First-principles data

compound	symmetry	case	functional	remark	result
Fe$_4$RuV	F$\bar{4}$3m	-	WC	doubtful	density of states within about 0.2 eV of the Fermi level 1.393 states/eV per atom; spin polarisation near the Fermi level -19.90 %; largest spin moment on one atom 2.058 μB
LaYRu2Co2B4	C222	+1.5% uniaxial strain along [100]	DFT-LDA	-	density of states within about 0.2 eV of the Fermi level 0.261 states/eV per atom
TiNb$_4$N$_5$	Amm2	-	WC	-	density of states within about 0.2 eV of the Fermi level 0.388 states/eV per atom
ZnY$_2$Si	Amm2	-	DFT (PBEsol)	-	density of states within about 0.2 eV of the Fermi level 0.966 states/eV per atom; mean Fermi velocity 2.297 10⁵ m/s; shear modulus (Hill average) 50.60 GPa; Young's modulus (Hill average) 124.9 GPa; Drude plasma energy (mean over directions) 2.797 eV; resistivity times mean free path, ρλ (mean over directions) 16.53 10⁻¹⁶ Ω m²
PtGe$_2$ (platinum digermanide)	Pnnm	-	HSE06 hybrid DFT	-	density of states within about 0.2 eV of the Fermi level 0.322 states/eV per atom
Cr$_2$Ta$_3$	I4/mmm	same cell size and shape as Ta$_3$Mo$_2$	HSEsol	-	density of states within about 0.2 eV of the Fermi level 0.938 states/eV per atom
InAg$_3$Sr$_2$	Cm	-	r2SCAN+SOC	-	density of states within about 0.2 eV of the Fermi level 0.570 states/eV per atom
Co$_3$IrNb$_2$	R$\bar{3}$m	-	HISS	-	density of states within about 0.2 eV of the Fermi level 0.605 states/eV per atom
CuAl	P6/mmm	uniaxially strained by +2.4% along [1$\bar{1}$00]	HSE06 hybrid DFT	-	density of states within about 0.2 eV of the Fermi level 0.253 states/eV per atom; uniaxial stress, positive in tension 2.892 GPa
CuPt-ordered Ga$_2$AsSb	R3m	-	SG4	-	density of states within about 0.2 eV of the Fermi level 0.029 states/eV per atom
TiPt4Al	Cmmm	+1% biaxial strain in the (001) plane	DFT (PBEsol)	-	density of states within about 0.2 eV of the Fermi level 0.436 states/eV per atom; energy relative to the unstrained cell 1.769 meV/atom; mean in-plane stress, positive in tension 1.811 GPa
InPd$_3$	Pm$\bar{3}$m	uniaxially strained by +1.6% along [110]	HSE06 hybrid DFT	-	density of states within about 0.2 eV of the Fermi level 0.468 states/eV per atom; mean Fermi velocity 5.509 10⁵ m/s; energy relative to the unstrained cell 0.949 meV/atom; uniaxial stress, positive in tension 1.256 GPa
TaGeAs	I4mm	-	HSE06 hybrid DFT	-	density of states within about 0.2 eV of the Fermi level 0.324 states/eV per atom; mean Fermi velocity 8.588 10⁵ m/s; shear modulus (Hill average) 109.8 GPa; Young's modulus (Hill average) 267.8 GPa; elastic constant C11 267.2 GPa; elastic constant C12 128.7 GPa
CaGeN	P4/nmm	+3% uniaxial strain along [001]	r2SCAN meta-GGA	-	density of states within about 0.2 eV of the Fermi level 0.166 states/eV per atom; energy relative to the unstrained cell 11.04 meV/atom; uniaxial stress, positive in tension 7.053 GPa
GaZn$_3$Hf$_2$	Pmm2	-	HSE06 hybrid DFT	-	density of states within about 0.2 eV of the Fermi level 0.313 states/eV per atom
Al$_3$Ru$_5$	P$\bar{6}$m2	-	PBEsol+SOC	-	density of states within about 0.2 eV of the Fermi level 0.701 states/eV per atom